With HSE06 ΔSCF on r²SCAN+rVV10 geometries, we obtain for a surface N atom (bonded to H and Si, and to Si of the adsorbate; accepting an H bond from N, donating an H bond to N; 0.1 Å above the adsorbate-free surface's top heavy atom) beside the adsorbed product of the step N-H* + SiMe3(NMe2) → N-SiMe3* + HNMe2 on β-Si$_3$N$_4$(10-10) (4.5 NH$_2$/nm², 4.5 NH/nm²) (at a coverage of 0.76/nm²) (remark: its lab check passed, but had no case like this; the product may have lower forms) a N 1s binding energy (referenced to the vacuum level of the adsorbate-free surface, calibrated to one measured line) of 401.76 eV and a ΔE$_B$(N 1s) relative to the substrate line of 0.36 eV.